{"formula": "a-InGaZnO4 cooled at a rate of 270 × 10¹² K/s", "case": "O atom (bonded to 3 In and 1 Ga; 3.00 Å from the defect) at an O vacancy holding one H (charge +1; as H on metal; the missing O was bonded to 1 In, 1 Ga and 1 Zn; nearest metals Ga at 1.8 Å, Zn at 1.9 Å, In at 2.2 Å, Zn at 3.2 Å and Ga at 3.2 Å)", "xc": "LAK on r2SCAN geometries", "remark": "such values missed their lab check; a learned potential made the glass", "quadrupole coupling C_Q of ¹⁷O [MHz]": -2.52}